brannerite-type MgV₂O₆, at 600 K / r2SCAN+rVV10 / third-order force as a percentage of the second-order force for classical thermal displacements 21 / percentage contribution of four-phonon processes to the scattering of heat-carrying phonons 20 / off-diagonal contribution to lattice thermal conductivity in percent 14